Computed values

Task: estimate the vdW-DF-cx result for Si replacing C (Si_C) in Zr3AlC2 MAX phase (1/16 substitution).
Answer: density of states within about 0.4 eV of the Fermi energy 0.321 states/eV per atom

Task: estimate the LDA result for the (11-20) facet of HfZr2N (space group R-3m) (4.8 Å thick film).
Answer: calculated band-gap energy 0.00 eV

Q: What does HISS give for O substituting for F (site 2 of 6) in a sheet of ZnBi2F12 (8.33% O)?
A: The calculated gap between the highest occupied and lowest unoccupied levels is 5.174 eV, the net magnetic moment of the simulation cell (spin only) is 1 μ_B and the largest single-site spin moment (m_max) is 0.912 μ_B.

Task: estimate the GGA-PBEsol result for the (001) facet of In2BiTe (space group Cmcm) (12.3 Å thick film).
Answer: E_vac − EF 4.08 eV